| crystal | symmetry | method | Ca–F nearest-neighbor distance [Å] | Ba–F nearest-neighbor distance [Å] |
|---|---|---|---|---|
| BaCaF2 | R-3m, No. 166 | DFT (r2SCAN) | 2.25 | 2.69 |